DFT results

We ran r²SCAN+rVV10 with HSE06 band edges on the SiC(110) (F-43m)/half-Heusler DyNiSb(110) heterojunction (remark: 4f levels left out) and found that its valence band offset ΔE$_v$ (positive if lower in DyNiSb) is -1.64 eV and its conduction band offset ΔE$_c$ (positive if lower in DyNiSb) is 0.151 eV. When a tetragonal WSi$_2$(001)/tetragonal MgF$_2$(100) junction is calculated with r²SCAN+rVV10 (remark: this method failed a lab check: work of separation), the interface separation energy is 0.492 J m⁻².